Simulation summary

1. orthorhombic AuSn₄(010)/tetragonal InGaSb₂(100) [zincblende (110)] contact: r²SCAN+rVV10 with HSE06 band edges (remark: this method failed a lab check: a barrier's change between two metals on one substrate) n-type Schottky barrier 0.12 eV, p-type Schottky barrier 0.00 eV
2. zirconium disilicide on top of germanium(110): r²SCAN with HSE06 band edges n-type Schottky barrier 0.54 eV, p-type Schottky barrier 0.12 eV
3. tetragonal iron platinum (100)/orthorhombic silver(III) oxide (110) contact: r²SCAN+rVV10 with HSE06 band edges (remark: this method failed a lab check: a barrier's change between two metals on one substrate) n-type Schottky barrier 0.24 eV, p-type Schottky barrier 1.46 eV
4. tantalum nitride (112̄0) (P6̄m2)/orthorhombic barium carbonate (100) contact: r²SCAN+rVV10 with HSE06 band edges (remark: this method failed a lab check: a barrier's change between two metals on one substrate) n-type Schottky barrier 1.95 eV, p-type Schottky barrier 4.32 eV
5. zirconium monosilicide on top of silicon(100), with segregated As: r²SCAN with HSE06 band edges (remark: this method failed its lab check) n-type Schottky barrier 0.46 eV, p-type Schottky barrier 0.66 eV
6. VRh₃ on top of aluminum nitride (101̄0): r²SCAN with HSE06 band edges (remark: this method failed its lab check) n-type Schottky barrier 2.99 eV, p-type Schottky barrier 2.62 eV
7. monolayer α-In2Se3 (octahedral In down) on PdBi2: r²SCAN+rVV10 with HSE06 band edges (remark: this method failed a lab check: a barrier's change between two contacts, against spectra) n-type Schottky barrier -0.474 eV, p-type Schottky barrier 2.012 eV
8. barium fluoride (111) with a nickel monoaluminide (110) overlayer: r²SCAN+rVV10 with HSE06 band edges n-type Schottky barrier 2.64 eV
9. hexagonal niobium nitride (101̄0)/cubic indium antimonide (100) contact: r²SCAN+rVV10 with HSE06 band edges (remark: this method failed a lab check: a barrier's change between two metals on one substrate) n-type Schottky barrier -0.22 eV, p-type Schottky barrier 0.31 eV
10. cubic titanium nitride (100)/cubic silicon(100) contact: r²SCAN+rVV10 with HSE06 band edges (remark: this method failed a lab check: a barrier's change between two metals on one substrate) n-type Schottky barrier 0.65 eV, p-type Schottky barrier 0.46 eV [measured: TiN on Si: Schottky barrier for electrons = 0.55 eV ((100) face, n-type, polycrystalline contact, I-V), Schottky barrier for holes = 0.69 eV (p-type, as-deposited reactively sputtered TiN film)]
11. ScSe on β-Ga2O3(100): r²SCAN with HSE06 band edges (remark: this method failed its lab check) n-type Schottky barrier -0.25 eV, p-type Schottky barrier 4.44 eV
12. ScGa₂ on top of aluminum phosphide (001): r²SCAN with HSE06 band edges (remark: this method failed its lab check) n-type Schottky barrier 0.33 eV, p-type Schottky barrier 1.93 eV
13. monolayer GeS on Cd(10-10): r²SCAN+rVV10 with HSE06 band edges (remark: this method failed a lab check: a barrier's change between two contacts, against spectra) n-type Schottky barrier 0.798 eV, p-type Schottky barrier 1.602 eV
14. trinickel silicide on top of 4H-SiC(0001̄): r²SCAN with HSE06 band edges (remark: this method failed its lab check) n-type Schottky barrier 1.26 eV, p-type Schottky barrier 1.88 eV
15. rhenium on top of H-terminated diamond(100): r²SCAN with HSE06 band edges (remark: this method failed its lab check) n-type Schottky barrier 4.65 eV, p-type Schottky barrier 0.65 eV
16. titanium trialuminide on top of Cd₂SeTe(001): r²SCAN with HSE06 band edges (remark: this method failed its lab check) n-type Schottky barrier -0.26 eV, p-type Schottky barrier 1.36 eV
17. cubic LaCd(110)/trigonal cadmium metaarsenate (101̄1) contact: r²SCAN+rVV10 with HSE06 band edges (remark: this method failed a lab check: a barrier's change between two metals on one substrate) n-type Schottky barrier 0.12 eV, p-type Schottky barrier 4.10 eV
18. Be on GaAs(001): r²SCAN with HSE06 band edges (remark: this method failed a lab check: a barrier's change between two contacts on one III–V crystal; this method failed a lab check: a barrier's change between two nitrides or other such compounds on Si or Ge) n-type Schottky barrier 0.53 eV, p-type Schottky barrier 0.70 eV [measured: Be on GaAs: Schottky barrier for electrons = 0.81 eV (300 K, vacuum cleaved, photoresponse)]
19. W on CdSe(0001): r²SCAN with HSE06 band edges (remark: this method failed a lab check: a barrier's change between two contacts on one III–V crystal; this method failed a lab check: a barrier's change between two nitrides or other such compounds on Si or Ge) n-type Schottky barrier -0.58 eV, p-type Schottky barrier 2.00 eV
20. SiGe₃ with an Al₀.₈Er₀.₂O₁.₅ overlayer: r²SCAN with hybrid band edges (remark: a learned potential made the glass; this method failed its lab check; 4f levels left out) ΔEc (insulator minus the semiconductor) 2.297 eV, ΔEv (barrier for holes from the semiconductor into the insulator) 3.719 eV
21. strontium oxide (001) with an indium(101) overlayer: r²SCAN+rVV10 with HSE06 band edges n-type Schottky barrier 1.87 eV
22. cubic silver(100)/cubic scandium nitride (100) contact: r²SCAN+rVV10 with HSE06 band edges (remark: this method failed a lab check: a barrier's change between two metals on one substrate) n-type Schottky barrier -0.03 eV, p-type Schottky barrier 0.95 eV
23. CuGa₂ on top of 6H-SiC(0001): r²SCAN with HSE06 band edges (remark: this method failed its lab check) n-type Schottky barrier 1.20 eV, p-type Schottky barrier 1.71 eV
24. orthorhombic AuSn₄(010)/cubic sodium iodide (100) contact: r²SCAN+rVV10 with HSE06 band edges (remark: this method failed a lab check: a barrier's change between two metals on one substrate) n-type Schottky barrier 2.15 eV, p-type Schottky barrier 2.31 eV
25. ruthenium(101̄0) contact to phosphorene monolayer: r²SCAN+rVV10 with HSE06 band edges (remark: the sheet didn't stay whole; this method failed a lab check: a barrier's change between two contacts, against spectra) n-type Schottky barrier 0.548 eV, p-type Schottky barrier 0.969 eV
26. hexagonal CoSn(101̄0)/trigonal zirconium disulfide (0001) contact: r²SCAN+rVV10 with HSE06 band edges (remark: this method failed a lab check: a barrier's change between two metals on one substrate) n-type Schottky barrier 0.21 eV, p-type Schottky barrier 1.46 eV
27. molybdenum disulfide monolayer with a Mg₀.₆Al₀.₄O₁.₂ overlayer: r²SCAN with hybrid band edges (remark: a learned potential made the glass; this method failed its lab check) ΔEc (insulator minus the semiconductor) 2.762 eV, ΔEv (barrier for holes from the semiconductor into the insulator) 1.548 eV
28. monoclinic hafnium tritelluride (001)/rhombohedral aluminum fluoride (112̄0) contact: r²SCAN+rVV10 with HSE06 band edges (remark: this method failed a lab check: a barrier's change between two metals on one substrate) n-type Schottky barrier 2.10 eV, p-type Schottky barrier 8.64 eV
29. ditungsten boride on top of germanium(110): r²SCAN with HSE06 band edges (remark: this method failed its lab check) n-type Schottky barrier 0.48 eV, p-type Schottky barrier 0.17 eV
30. Pt₃Sn on top of AlGaAs₂(110): r²SCAN with HSE06 band edges (remark: this method failed its lab check) n-type Schottky barrier 0.74 eV, p-type Schottky barrier 1.00 eV
31. IrGa on top of 3C-SiC(100): r²SCAN with HSE06 band edges (remark: this method failed its lab check) n-type Schottky barrier 0.90 eV, p-type Schottky barrier 1.32 eV
32. yttrium substitution for titanium at the TiSi(101)/Si(001) interface, 1.69×10¹⁴ per cm²: r2SCAN (remark: another sort of site lies lower; an idealized interface; this method failed its lab check) Schottky barrier height for electrons, φBn 0.38 eV, valence-band Schottky barrier 0.40 eV